DFT results

crystal; case; theory; remark; average segregation energy per antisite atom relative to a substitutional site in bulk CuAl2 (negative if bound) [eV]
Al substituting for Cu at the asymmetric 37° grain boundary (-4 -3 5)/(-1 0 1) in θ-CuAl2; 6.94 antisites per square nanometer, most stable of the structures examined; RPBE; "not checked against measurements; a lower structure may exist"; -0.22